When a polar o-phase (Pca21) HfO2 (010) film with 4 layers of metal ions and vacuum on both sides (polar axis c, bare) is calculated with r2SCAN+rVV10 (remark: not checked against measurements; it may have no barrier to the lower form; only metastable), the γ_surf (mean of both faces) is 2.3 J/m2, the E_rel (reference: bulk monoclinic P21/c) is 994.7 meV per cation, the excess energy over the most stable geometry identified for the same slab is 141 meV per cation and the magnitude of the vacuum-level offset between the two faces is 0.00 eV.